Calculated properties

Sr3InAlSi2 [Imm2] by r²SCAN+SOC (remark: doubtful: it includes the strain energy of another functional's geometry) → formation energy -0.50 eV/atom
CHf2N2Nb2 [Imm2] by PET-OMat-S (machine-learned potential) → formation energy -1.12 eV/atom
Hf2S [P-3m1] by DFT-PBEsol → formation energy -1.09 eV/atom
CoHf3Nb3Sb2 [P-62m] by MACE-MPA-0 (machine-learned potential) → formation energy -0.32 eV/atom